{"compound": "(0001) surface of fluorinated α-Al2O3, 15.3 F atoms/nm²", "system": "ligand transfer F* + SnCl4 → Cl* + SnFCl3, which hands Cl to a top Al atom (originally bonded to 3 O and 3 F), A = 1.37 nm² per surface cell", "method": "RPBE//r2SCAN+rVV10", "remark": "r2SCAN+rVV10 missed its lab check on barriers; a lower path may exist; a surface atom is also pulled from its site", "activation barrier (from the adsorbed state) [eV]": 2.20, "transition-state energy (relative to the separated reactants) [eV]": 2.40, "reverse barrier (from an intermediate) [eV]": 0.39}